Simulation summary

| Crystal | System | Theory | Remark | Result |
|---|---|---|---|---|
| dehydrated surface of amorphous SiO2 bearing strained, exposed Si centers and 1.4 free OH groups per square nanometer | MoO2Cl2 adsorbed on a full inhibitor layer of butanethiol (bound by BuSH → C4H9S* + H*; 0.7 per nm²), 1.45 nm² supercell, gas pressure 10 Pa | transition-state theory on rev-vdW-DF2//r²SCAN+rVV10 | not checked against measurements; one patch of a glass that a learned potential made; the slab has a lower form; with estimated vibrations | log10 of the equilibrium fractional coverage by the intact molecule at 400 °C, ignoring reactions -9.4 |
| non-crystalline Si3N4 with 4.3 surface NH2 and 4.3 surface NH per square nanometer | tetrakis(dimethylamido)hafnium adsorbed on a full inhibitor layer of HCOOH (bound by HCOOH + NH2* → CHO2* + NH3; 4.3 per nm²), less one molecule per cell,, 1.16 nm² supercell, gas pressure 10 Pa | transition-state theory on ωB97M-V//r²SCAN+rVV10 | not checked against measurements; one patch of a glass that a learned potential made; the slab has a lower form; with estimated vibrations | log10 of the equilibrium fractional coverage by the intact molecule at 250 °C, ignoring reactions -7.4 |